DFT results

scalar-relativistic Hartree-Fock gives a neutral Xe atom interacting with a neutral Bi atom in vacuum (lowest electronic state found, relative to the separated-atom limit) (remark: not checked against measurements; lacks spin-orbit coupling, which matters here) a two-body interaction energy at 2 Å separation of 13.39 eV, a two-body interaction energy at 2.2 Å separation of 7.668 eV, a two-body interaction energy at 2.4 Å separation of 4.747 eV, a two-body interaction energy at 2.6 Å separation of 3.279 eV, a two-body interaction energy at 2.8 Å separation of 2.204 eV and a two-body interaction energy at 3 Å separation of 1.354 eV.
scalar-relativistic PBE0 gives a neutral K atom interacting with a neutral Mn atom in vacuum (lowest electronic state found, relative to the separated-atom limit) (remark: not checked against measurements) a two-body interaction energy at 0.2 Å separation of 9057.3 eV, a two-body interaction energy at 0.25 Å separation of 5667.3 eV, a two-body interaction energy at 0.3 Å separation of 3701.9 eV, a two-body interaction energy at 0.35 Å separation of 2489.8 eV, a two-body interaction energy at 0.4 Å separation of 1729.5 eV and a two-body interaction energy at 0.45 Å separation of 1245.2 eV.
scalar-relativistic LDA gives an isolated pair of neutral Ta and Re atoms (lowest electronic state found, relative to the separate atoms) (remark: not checked against measurements) a two-body interaction energy at 0.45 Å separation of 7222.9 eV, a two-body interaction energy at 0.5 Å separation of 5072.5 eV, a two-body interaction energy at 0.6 Å separation of 2561.7 eV, a two-body interaction energy at 0.7 Å separation of 1375.0 eV, a two-body interaction energy at 0.8 Å separation of 771.8 eV and a two-body interaction energy at 0.9 Å separation of 443.2 eV.
scalar-relativistic PBE0 predicts that an isolated pair of neutral He and Co atoms (lowest electronic state found, relative to the separate atoms) (remark: not checked against measurements) has a two-body interaction energy at 1.2 Å separation of 3.311 eV, a two-body interaction energy at 1.3 Å separation of 2.213 eV, a two-body interaction energy at 1.4 Å separation of 1.587 eV, a two-body interaction energy at 1.5 Å separation of 1.129 eV, a two-body interaction energy at 1.6 Å separation of 0.858 eV and a two-body interaction energy at 1.8 Å separation of 0.586 eV.
scalar-relativistic MP2 gives a neutral K atom interacting with a neutral Rh atom in vacuum (lowest electronic state found, relative to the separated-atom limit) (remark: not checked against measurements; less sure, as one determinant describes the pair poorly) a two-body interaction energy at 0.3 Å separation of 6006.6 eV and a two-body interaction energy at 2.2 Å separation of -0.492 eV.
scalar-relativistic CCSD(T) gives a neutral F atom interacting with a neutral Sr atom in vacuum (lowest electronic state found, relative to the separated-atom limit) (remark: not checked against measurements) a two-body interaction energy at 0.15 Å separation of 11267.3 eV, a two-body interaction energy at 0.2 Å separation of 6609.9 eV, a two-body interaction energy at 0.25 Å separation of 4196.3 eV, a two-body interaction energy at 0.3 Å separation of 2758.1 eV, a two-body interaction energy at 0.35 Å separation of 1877.7 eV and a two-body interaction energy at 0.4 Å separation of 1323.2 eV.
scalar-relativistic LDA predicts that an isolated pair of neutral Al and Ar atoms (lowest electronic state found, relative to the separate atoms) (remark: not checked against measurements) has a two-body interaction energy at 0.9 Å separation of 104.6 eV, a two-body interaction energy at 1 Å separation of 73.45 eV, a two-body interaction energy at 1.1 Å separation of 50.49 eV, a two-body interaction energy at 1.2 Å separation of 34.04 eV, a two-body interaction energy at 1.3 Å separation of 22.75 eV and a two-body interaction energy at 1.4 Å separation of 15.19 eV.
scalar-relativistic Hartree-Fock gives a neutral Co atom interacting with a neutral Ag atom in vacuum (lowest electronic state found, relative to the separated-atom limit) (remark: not checked against measurements) a two-body interaction energy at 2.2 Å separation of 0.806 eV.
scalar-relativistic ωB97M-V gives a neutral Au atom interacting with a neutral Tl atom in vacuum (lowest electronic state found, relative to the separated-atom limit) (remark: not checked against measurements) a two-body interaction energy at 1 Å separation of 391.9 eV and a two-body interaction energy at 1.1 Å separation of 252.7 eV.
scalar-relativistic r2SCAN gives a neutral Hf atom interacting with a neutral Os atom in vacuum (lowest electronic state found, relative to the separated-atom limit) (remark: not checked against measurements) a two-body interaction energy at 0.45 Å separation of 7241.1 eV, a two-body interaction energy at 0.5 Å separation of 5087.5 eV, a two-body interaction energy at 0.6 Å separation of 2572.5 eV, a two-body interaction energy at 0.7 Å separation of 1383.4 eV, a two-body interaction energy at 0.8 Å separation of 778.5 eV and a two-body interaction energy at 0.9 Å separation of 448.5 eV.
scalar-relativistic PBE0 gives a neutral Zn atom interacting with a neutral Se atom in vacuum (lowest electronic state found, relative to the separated-atom limit) (remark: not checked against measurements) a two-body interaction energy at 0.25 Å separation of 10366.8 eV, a two-body interaction energy at 0.3 Å separation of 6831.5 eV, a two-body interaction energy at 0.35 Å separation of 4503.0 eV, a two-body interaction energy at 0.4 Å separation of 3094.3 eV, a two-body interaction energy at 0.45 Å separation of 2217.9 eV and a two-body interaction energy at 0.5 Å separation of 1619.8 eV.
scalar-relativistic MP2 predicts that a neutral Ne atom interacting with a neutral Te atom in vacuum (lowest electronic state found, relative to the separated-atom limit) (remark: not checked against measurements) has a two-body interaction energy at 0.2 Å separation of 9395.0 eV, a two-body interaction energy at 0.25 Å separation of 5786.4 eV, a two-body interaction energy at 0.3 Å separation of 3828.8 eV, a two-body interaction energy at 0.35 Å separation of 2671.6 eV, a two-body interaction energy at 0.4 Å separation of 1910.4 eV and a two-body interaction energy at 0.45 Å separation of 1380.8 eV.
scalar-relativistic MP2 gives an isolated pair of neutral Na and Zr atoms (lowest electronic state found, relative to the separate atoms) (remark: not checked against measurements) a two-body interaction energy at 0.7 Å separation of 297.5 eV, a two-body interaction energy at 0.8 Å separation of 184.1 eV, a two-body interaction energy at 0.9 Å separation of 121.2 eV, a two-body interaction energy at 1 Å separation of 82.85 eV, a two-body interaction energy at 1.1 Å separation of 57.55 eV and a two-body interaction energy at 1.2 Å separation of 40.00 eV.
scalar-relativistic r2SCAN predicts that a neutral Na atom interacting with a neutral Ni atom in vacuum (lowest electronic state found, relative to the separated-atom limit) (remark: not checked against measurements) has a two-body interaction energy at 1.6 Å separation of 2.577 eV, a two-body interaction energy at 1.8 Å separation of 0.590 eV, a two-body interaction energy at 2 Å separation of -0.558 eV and a two-body interaction energy at 2.2 Å separation of -1.112 eV.
scalar-relativistic MP2 predicts that a neutral Tc atom interacting with a neutral Ba atom in vacuum (lowest electronic state found, relative to the separated-atom limit) (remark: not checked against measurements) has a two-body interaction energy at 0.9 Å separation of 418.8 eV, a two-body interaction energy at 1 Å separation of 268.4 eV, a two-body interaction energy at 1.1 Å separation of 170.9 eV, a two-body interaction energy at 1.2 Å separation of 109.7 eV, a two-body interaction energy at 1.3 Å separation of 69.91 eV and a two-body interaction energy at 1.4 Å separation of 43.72 eV.
scalar-relativistic PBE0 predicts that a neutral Si atom interacting with a neutral Ta atom in vacuum (lowest electronic state found, relative to the separated-atom limit) (remark: not checked against measurements) has a two-body interaction energy at 0.6 Å separation of 791.2 eV, a two-body interaction energy at 0.7 Å separation of 464.6 eV and a two-body interaction energy at 0.8 Å separation of 289.8 eV.